Compound; Space group; Method; Result; experimental value
sarcopside Fe3(PO4)2; P21/c; HSE06, on the structure from r2SCAN+U, of the electrons alone, at long wavelengths; "birefringence δ 0.068; RI 1.734"; refractive index = 1.73 (sarcopside, at 589 nm, greatest principal value, natural mineral)
CsCl-type CaCd; -; r²SCAN; "D_calc 4.55 g/cc; energy relative to competing phases -41 meV/atom; cohesive energy of the solid 1.95 eV per atom; N(EF) 0.59 per eV per atom"; -
Y3Pd2Zn9; Immm, No. 71; r²SCAN; "fraction of the positive contribution to thermal expansion canceled by modes with negative Grüneisen parameters at 300 K (r2SCAN) 0.00 %; αV/3 at 300 K (r2SCAN, full QHA) 18.3 ppm/K; Eα² at 300 K (Young's modulus E, mean linear CTE α from r2SCAN) 28.8 J/(m³ K²)"; -
TaW; Cmmm, No. 65; Eliashberg theory (on r2SCAN's linear response, with PBEsol's spin-orbit correction); "electronic heat capacity coefficient calculated with r2SCAN, after any correction for spin-orbit interaction 5.39 mJ/(mol K²); anisotropic Eliashberg Tc (r2SCAN, with any spin-orbit correction) 0.7 K; electron-phonon coupling strength from r²SCAN with any correction for spin-orbit interaction 0.44; r2SCAN-based isotropic Migdal–Eliashberg critical temperature corrected for spin-orbit interaction where applicable 0.5 K; clean-limit London penetration depth (r2SCAN, with any spin-orbit correction) 32 nm; clean-limit coherence length (r2SCAN, with any SOC correction) 1198 nm"; -